Calculated properties

vacuum-separated ZrO$_{2}$ (101) slab containing 6 cation planes and constructed from the tetragonal structure (space group P42/nmc), bare, 1 La_Zr + 1 F_O per 45 Å² cell in the first subsurface cation layer, hkl on a = 3.6, b = 3.6, c = 5.2 Å | r2SCAN+rVV10 (remark: this method missed its lab check) | energy change on moving La from the middle of the film to the given site (negative if favorable): -0.344 eV per La
amorphous In-Ga-O with In:Ga = 1:2, In atom (bonded to 7 O; 3.53 Å from the defect) at an O vacancy (charge 0; the missing O was bonded to 2 Ga; nearest metals Ga at 1.6 Å, Ga at 1.7 Å, Ga at 2.6 Å, In at 3.3 Å and In at 3.5 Å) | r2SCAN (remark: not checked against measurements; a learned potential made the glass; with the core hole its sign may differ) | initial-state contribution to the In 1s binding energy shift from the average over In atoms in the defect-free film: -0.17 eV | initial-state In 1s core-level binding energy shift relative to the same atom in the defect-free structure: -0.06 eV
amorphous In-Zn-O with In:Zn = 1:5, O atom (bonded to 1 In and 3 Zn; 2.58 Å from the defect) at an O vacancy holding one H (charge -1; as H on metal; the missing O was bonded to 2 In and 1 Zn; nearest metals In at 1.7 Å, Zn at 1.8 Å, In at 2.6 Å, Zn at 2.8 Å and In at 3.0 Å) | LAK on r2SCAN geometries (remark: such values missed their lab check; a learned potential made the glass; it may ionize in a larger cell; metals trap two of the electrons, and in HSE06 such forms are almost never as stable as charge +1; the sign means little, as η is near 1) | NQCC C_Q for ¹⁷O: -3.02 MHz
IrSi in Pnma, Cd migration by the vacancy mechanism, on Si's site, paired with a vacancy of Si, axes b < a < c | r2SCAN (remark: not checked against measurements) | vacancy–solute binding energy, positive for attraction: 0.51 eV
atomic S on the Ru(10-11) surface, 1.5 S atoms/nm², most stable site | rev-vdW-DF2 | Δr$_{max}$ (host atoms): 0.08 Å | strain energy in the host matrix: 0.13 eV
the reaction SiH2F2* → SiH2F* + F* on Ni/Si-terminated NiSi(010) (axes b < a < c) | harmonic transition-state theory on r2SCAN+rVV10//rev-vdW-DF2 (remark: the same calculation in rev-vdW-DF2 missed its lab check on barriers) | log10 of the forward rate constant in s⁻¹ at 200 °C: 4.9 | log10 of the forward rate constant in s⁻¹ at 300 °C: 6.3 | log10 of the forward rate constant in s⁻¹ at 400 °C: 7.3 | log10 of the reactive uptake coefficient per gas-surface collision at T = 300 °C: -1.5
α-cristobalite SiO2(101) with 4.9 single silanols per nm², band of the Hf-N stretch of N bonded to two C and Hf (mixed with the skeletal bend at N bonded to two C and Hf; the lower in wavenumber of 2 such; one mode per cell) at the reacting site before the step O-Hf(C5H5)(NMe2)2* → O-HfH(C5H5)(NMe2)* + MeN=CH2 (earlier: HfCp(NMe2)3 binds at O-H and loses NMe2 as HNMe2), 1.6 nm² cell | r2SCAN+rVV10 | average length of the bonds undergoing the stretching vibration: 2.104 Å | Cartesian spring constant between the bonded atoms along the internuclear axis: 12.1 eV/Å² | relative weight of the specified vibration in the band: 38 %
amorphous multicomponent oxide with In, Ga and Zn cations in a mole ratio of 2:1:3, In atom (with a share of the trapped electrons; neighbours O at 2.07, 2.11, 2.21 and 2.64 Å; nearest metal In at 2.74 Å; 3.52 Å from the defect) at interstitial H (charge -1; as a hydroxyl; nearest metals Zn at 2.4 Å, Zn at 2.5 Å, Ga at 2.5 Å, In at 2.8 Å and Ga at 3.0 Å) | LAK ΔSCF on r2SCAN geometries (remark: not checked against measurements; a learned potential made the glass; metals trap two of the electrons, and in HSE06 such forms are almost never as stable as charge +1; includes a lasting rearrangement of the glass; without the cell's charged background, about 0.2 eV higher per unit of positive charge) | In 3d core-level shift (CLS) from the mean In binding energy in the pristine film: -0.16 eV
amorphous multicomponent oxide with In, Ga and Zn cations in a mole ratio of 2:3:1, In atom (bonded to 5 O; 3.14 Å from the defect) at interstitial H (charge -1; as a hydroxyl; nearest metals Ga at 2.4 Å, Ga at 2.8 Å, Zn at 2.8 Å, In at 2.9 Å and In at 3.1 Å) | HSE06 on r2SCAN geometries (remark: such values missed their lab check, which had only other elements; a learned potential made the glass; it may ionize in a larger cell; metals trap two of the electrons, and in HSE06 such forms are almost never as stable as charge +1; includes a lasting rearrangement of the glass) | ¹¹⁵In NMR quadrupolar coupling parameter C_Q: 136 MHz
clean (001) face of TiSi$_{2}$ in the C54 structure, O atom (bonded to C, and to Si and Ti of the surface) of intact adsorbed HCHO, adsorbate coverage of 0.64 per nm² | r2SCAN+rVV10 (remark: the thin slab distorts; the surface is metastable, as it has a lower form) | r(O-C): 1.44 Å | oxygen–silicon bond distance to the surface: 1.80 Å | oxygen–titanium bond distance to the surface: 2.24 Å | height relative to the topmost heavy atom of the surface before adsorption: 1.4 Å
amorphous W$_{54}$B$_{36}$N$_{10}$ (a-W$_{54}$B$_{36}$N$_{10}$), formed by rapid cooling of the melt | LDA on PBEsol geometries (remark: some light atoms bonded to each other; a learned potential made the glass) | electronic DOS N(ε$_{F}$) per atom: 0.40 states/(eV atom)
Ir(111), with a quarter layer of O in fcc hollows (2×2), C atom (in CO; bonded to O, and to Ir of the surface) of reacted Cr(CO)6 (split into C4CrO4 (on Ir), CO2 (with O from the slab, with no bond to the surface) and CO (on Ir)), coverage 0.98 per nm² | r2SCAN ΔSCF on r2SCAN+rVV10 geometries (remark: not checked against measurements; other products may be lower) | C 1s BE shift (adsorbate-free surface WF added, ref. C bound to O and Cr in Cr(CO)$_{6}$ gas): -1.73 eV | initial-state part of the C 1s shift (relative to C bonded to O and Cr in gaseous Cr(CO)6, after adding the adsorbate-free surface's work function): 0.78 eV | final-state (screening) part of the C 1s shift (relative to C bonded to O and Cr in gaseous Cr(CO)6, after adding the adsorbate-free surface's work function): -2.51 eV
2H-MoTe2 (P63/mmc) with Ti on 4.17% of the Mo sites (5.4×10²⁰ cm⁻³), bulk layered crystal, periodic array of neutral dopants, at the undoped r2SCAN+rVV10 lattice, site symmetry mm2, no spin-orbit coupling | r2SCAN on r2SCAN+rVV10 geometries (remark: not checked against measurements; another form is close in energy, and other methods may prefer it; its carriers are neither clearly free nor bound) | ΔE$_{CBM}$ (doped minus undoped, host cores aligned): 0.032 eV | Bloch character retained by the conduction band edge: 94 % | Ti character of the CBM: 1.4 % | exchange splitting of the conduction band minimum (minority minus majority spin): 0.060 eV
reaction C2* → 2 C* on Mo/Si-terminated tetragonal MoSi2(110) | optB88-vdW//rev-vdW-DF2 (remark: the same calculation in rev-vdW-DF2 missed its lab check; a much lower path may exist) | activation energy from the adsorbed reactant: 2.16 eV
bare β-Si3N4(0001), reaction AlMe3 → AlMe2* + Me* (dissociative adsorption), lateral cell size 1.50 nm² | RPBE//r2SCAN+rVV10 (remark: not checked against measurements) | E$_{ads}$ before reaction (negative = bound): -1.40 eV
Ni2Si in Pnma, Ta migration by the interstitial mechanism, axes b < a < c | r2SCAN | net Bader charge of the Ta atom in the transition state: 1.17 e | μ(Ta) at the transition state: 0 μ_B | relaxation volume ΔV$_{rel}$ at the transition state: 29.9 Å^3 | nearest tantalum-nickel distance at the transition state: 2.32 Å | nearest tantalum-silicon distance at the transition state: 2.41 Å
GaAs(110) (clean surface), surface As atom (bonded to 3 Ga and As; 0.2 Å below the adsorbate-free surface's top heavy atom) beside reacted N2O (split into N2 (with no bond to the surface) and O (on Ga)), adsorbate coverage of 0.74 per nm² | r2SCAN on r2SCAN+rVV10 geometries (remark: other products may be lower) | atoms-in-molecules (AIM) charge on As in the ground state: -0.56 e | As Bader charge (core-hole state, incl. hole charge): -0.66 e
Si vacancy near the interface of nitrided SiO2 on Si(110), 8.4 Å into the Si from interface 1, Si coordination 4 | HSE06 (remark: one site in one model) | integrated spin density in charge state -2: 0.00 μ_B | closest Si–Si distance across the vacancy at charge -2: 2.60 Å
Si(100)-(2×1), with one OH and one H on each dimer, and every OH on the same side of the row, band of the Si-O stretch of OH bonded to Si (mixed with the bend of OH bonded to Si; one mode per cell) at the reacting site after the step O-H* + HfCl4 → O-HfCl3* + HCl, 1.2 nm² cell | r2SCAN+rVV10 (remark: the product may have lower forms) | average length of the bonds undergoing the stretching vibration: 1.665 Å | Cartesian spring constant between the bonded atoms along the internuclear axis: 23.6 eV/Å² | relative weight of the specified vibration in the band: 67 %
interstitial H in amorphous In-Hf oxide (In:Hf = 5:1), mean over sites | HSE06 (remark: a learned potential made the glass; not checked against measurements; leaves out levels buried in the valence band, so may be too shallow; some of its traps are shallow in r2SCAN, and may ionise in a larger cell) | occupied defect-level position referred to E$_{CBM}$ (Kohn-Sham), q = -1, as a hydroxyl beside two trapped electrons: -0.91 eV
theta-aluminum(III) oxide, H interstitial defect next to substitutional F on the O site (H$_{\mathrm{i}}$–F$_{\mathrm{O}}$), charge -1, spin 1/2, on the O site with 3 Al at a mean 1.83 Å, about C1 symmetry, nucleus: F with 3 Al at 1.88 to 2.02 Å and 1 H at 2.05 Å, part of the defect, 1.93 Å from the atom with the most spin | r2SCAN on HSE06 geometries (remark: this charge is never the stable one) | Voronoi spin population of the atom: 0.063 electrons
amorphous Ga-Zn-O with Ga:Zn = 1:2, Zn atom (bonded to 4 O; 3.31 Å from the defect) at an O vacancy (charge +2; the missing O was bonded to 1 Ga and 2 Zn; nearest metals Zn at 2.3 Å, Zn at 2.6 Å, Ga at 2.9 Å, Zn at 3.1 Å and Zn at 3.1 Å) | r2SCAN (remark: such values missed their lab check; a learned potential made the glass) | zinc-67 quadrupolar coupling C_Q: 19.1 MHz | EFG tensor asymmetry: 0.28
rutile tin(IV) oxide in P4$_{2}$/mnm, substitutional N on the O site next to substitutional In on the Sn site (N$_{\mathrm{O}}$–In$_{\mathrm{Sn}}$), most stable configuration of each charge state | HSE06 (remark: the pair may not be bound; not checked against measurements) | defect relaxation volume in charge state -1 at E$_{F}$ = E$_{VBM}$: 7.9 Å^3 | Ω$_{rel}$ for q = -1 with E$_{F}$ at the conduction-band minimum: -1.0 Å^3
amorphous Ta$_{2}$O$_{5}$ with an areal OH density of 4.7 groups/nm², reaction O-H* + Ti(OiPr)4 → O-Ti(OiPr)3* + iPrOH (first ligand exchange), lateral cell area of 1.27 nm² | ωB97M-V//r2SCAN+rVV10 (remark: r2SCAN+rVV10 missed its lab check on barriers; one patch of a glass that a learned potential made; the path ends above the lowest product, and the step's own rise may be far lower) | energetic span of the reaction path, desorption included (largest rise from any state to a later one): 1.25 eV